| compound | space group | functional | result |
|---|---|---|---|
| triclinic sodium rhodium fluoride Na<sub>6</sub>RhF<sub>12</sub> | P-1 | r2SCAN meta-GGA | calculated min. direct gap 0.18 eV |
| α-Zn<sub>3</sub>BO<sub>7</sub>P | - | GW (G₀W₀@r2SCAN) | calculated min. direct gap 6.46 eV; renormalisation factor Z at the valence-band maximum 0.80; CBM quasiparticle weight Z 0.85; bandgap calculated with spin–orbit coupling (SOC) 6.31 eV; calculated direct band gap with SOC 6.45 eV |